Computed values

K3SbS4 [Cmc21] was studied in r2SCAN+rVV10, where its mean onsite force constant of the potassium atoms equals 34 N/m, its mean onsite force constant of the antimony atoms equals 307 N/m and its mean onsite force constant of the sulfur atoms equals 103 N/m.

Within r2SCAN + spin-orbit coupling, holes in AsSeI [P2₁/c] is found to have a Seebeck coefficient at 300 K and a carrier concentration of 1e+18 cm⁻³ of 670 μV/K, a Seebeck coefficient at 300 K and a carrier concentration of 1e+19 cm⁻³ of 471 μV/K, a Seebeck coefficient at 300 K and a carrier concentration of 1e+20 cm⁻³ of 272 μV/K and a Seebeck coefficient at 300 K and a carrier concentration of 1e+21 cm⁻³ of 73 μV/K.

ZnMg₅O₆ [C2/m] (at 600 K) was studied in r2SCAN meta-GGA, where its frequency below which phonons contribute 50% of κL equals 101 cm^-1 and its frequency below which phonons contribute 90% of κL equals 416 cm^-1.

CdSiN₂ [Pna2₁] was studied in r2SCAN meta-GGA, where its elastic tensor component C11 equals 307 GPa, its elastic tensor component C12 equals 145 GPa, its elastic tensor component C13 equals 88.3 GPa, its elastic tensor component C22 equals 311 GPa, its elastic tensor component C23 equals 133 GPa and its elastic tensor component C33 equals 372 GPa.

ordered Mg₀.₈Cd₀.₂S [P3m1] was studied in r2SCAN meta-GGA, where its mean onsite force constant of the magnesium atoms equals 110 N/m, its mean onsite force constant of the cadmium atoms equals 105 N/m and its mean onsite force constant of the sulfur atoms equals 125 N/m.

Th₂PON [P3m1] (at 600 K) was studied in r2SCAN meta-GGA, where its κL equals 6.6 W m-1 K-1, its κL (isotopically pure) equals 6.6 W m-1 K-1, its lattice thermal conductivity at a crystallite size of 100 nm equals 4.2 W m-1 K-1, its lattice thermal diffusivity αL equals 3.2 mm²/s, its volumetric heat capacity at constant volume equals 2.06 MJ/(m³ K) and its heat-capacity-weighted anharmonic phonon linewidth as a percentage of frequency equals 2.5.

NiPNO₅ [Pmn2₁] was studied in r2SCAN+U+rVV10, where its calculated direct band gap equals 1.62 eV.

Within HSE06 + spin-orbit coupling, holes in zinc-blende Ge₀.₅Si₀.₅ is found to have a Seebeck coefficient at 300 K and a carrier concentration of 1e+18 cm⁻³ of 426 μV/K, a Seebeck coefficient at 300 K and a carrier concentration of 1e+19 cm⁻³ of 239 μV/K, a Seebeck coefficient at 300 K and a carrier concentration of 1e+20 cm⁻³ of 103 μV/K and a Seebeck coefficient at 300 K and a carrier concentration of 1e+21 cm⁻³ of 32 μV/K.

InCu₄Tb [F-43m] was studied in HSE06 hybrid DFT, where its 300 K conductivity-to-relaxation-time ratio (undoped) equals 13 ×10¹⁸ per Ω m s, its 600 K conductivity-to-relaxation-time ratio (undoped) equals 19 ×10¹⁸ per Ω m s and its 900 K conductivity-to-relaxation-time ratio (undoped) equals 28 ×10¹⁸ per Ω m s.

Within r2SCAN + spin-orbit coupling, TiSc₂Ag₂S₆ [P-31m] (remark: The undoped crystal's own electrons and holes change the coefficient by 10 μV/K or more up to 10¹⁸ per cm³ at 600 K and up to 10¹⁹ at 900 K, and the second set's often at heavier doping and lower temperature too. Those values hang on the gap, and on giving electrons and holes the same relaxation time. r2SCAN usually makes a gap too narrow. HSE06 gives these bands a gap of 1.23 eV) is found to have an intrinsic carrier concentration ni at T = 600 K of 2.1e+17 per cm³ and an intrinsic carrier concentration ni at T = 900 K of 4.4e+18 per cm³.

chalcopyrite In₀.₅Al₀.₅As was studied in r2SCAN meta-GGA, where its ⟨ε_static⟩ equals 12.2, its average polar phonon energy equals 33 meV and its average phonon energy equals 24 meV.

FeNi₃BaO₈ [C2/m] (at 600 K) was studied in r2SCAN+U, where its intragrain lattice thermal conductivity along a for a grain size of 100 nm equals 6.2 W m-1 K-1, its intragrain lattice thermal conductivity along b for a grain size of 100 nm equals 8.1 W m-1 K-1 and its single-grain lattice thermal conductivity κl (c axis, 100 nm grain) equals 2.7 W m-1 K-1.